First-principles data

Crystal	Case	Theory	Remark	Fractional change in the c lattice constant if the supercell were relaxed [%]	Lattice strain perpendicular to the c axis upon cell relaxation [%]	Dopant-induced linear strain normalized to dopant density [Å³]	Calculated bandgap variation arising from impurity-induced lattice strain alone [eV]
InGaZnO4 (R3m) with Ge on 25% of the Zn sites (3.1×10²¹ cm⁻³)	crystal with Ga and Zn in separate layers, periodic array of neutral dopants, at the undoped r2SCAN lattice, site symmetry m	DFT (r2SCAN)	not checked against measurements; the host is distorted throughout the cell	0.210	0.301	0.88	-0.030
4H-SiC (P63mc) with Te on 1.56% of the C sites (7.6×10²⁰ cm⁻³)	periodic array of neutral dopants, site beside 4 Si (hexagonal), at the undoped r2SCAN lattice, site symmetry m	DFT (r2SCAN)	not checked against measurements; another form is close in energy, and other methods may prefer it	0.537	0.557	7.29	0.002
Zn2SnO4 (P4122) doped with Ga on 3.12% of the Zn sites (7.7×10²⁰ cm⁻³)	ordered neutral dopants, site coordinated by 6 O, undoped-host r2SCAN lattice, point symmetry 2	DFT (r2SCAN)	not checked against measurements; another form is close in energy, and other methods may prefer it	0.132	0.068	1.16	-0.012
2H-stacked WS2 (P63/mmc) in which ruthenium substitutes for 4.17% of the tungsten atoms (impurity density 7.7×10²⁰ cm⁻³)	bulk layered crystal, periodic array of neutral dopants, at the undoped r2SCAN+rVV10 lattice, site symmetry mm2	r²SCAN+rVV10	not checked against measurements; another form is close in energy, and other methods may prefer it	-0.113	0.089	0.28	-0.007